1. 2H-tungsten diselenide, O_Se-H_i complex, 2H polytype, at the measured lattice, charge -1, atom: W with 1 O at 2.21 Å and 5 Se at 2.52 to 2.57 Å, 2.2 Å from the defect: r2SCAN ΔSCF (remark: such values missed their lab check, which had only other elements) W 4f core-level shift relative to the perfect crystal -0.36 eV, W 4f BE shift due to initial-state effects, relative to the perfect lattice -0.26 eV, ΔEB(W 4f) due to final-state effects (vs. the pristine host) -0.10 eV